According to r²SCAN+rVV10 and r²SCAN, SrSb2F12 (P-1) has a strongest infrared line of 619 cm-1, a strongest infrared line's intensity of 500 km/mol, a total infrared intensity of 2735 km/mol and a highest polar longitudinal frequency of 725 cm-1.

According to HSE06, Ba4 In1 Ir3 O12 (#12) has an electronic permittivity of 6.17, a refractive index of 2.48, a birefringence of 0.865, a reflectance below the gap of 0.182 and an electronic polarisability of 43.1 Å³ per formula unit.